tetragonal PbSnTe₂ [P4/mmm, tetragonal], (100)-oriented surface
functional: r2SCAN+rVV10
surface energy: 0.43 J/m²

rhombohedral EuPrTe₂ [R3̄m, rhombohedral]
functional: r2SCAN+rVV10
density: 6.87 g/cm³
energy above competing phases: -2 meV/atom
states at Fermi level: 0.45 per eV per atom

monoclinic AuBi₂Na₂ [C2/m, monoclinic], (001)-oriented surface
functional: r2SCAN
surface energy: 0.38 J/m²

BaAl4Se7 [Pc]
functional: diffusion Monte Carlo on cohesion (with LDA's fixed nodes, against r2SCAN)
correction by diffusion Monte Carlo to the cohesive energy: 0.02 eV per atom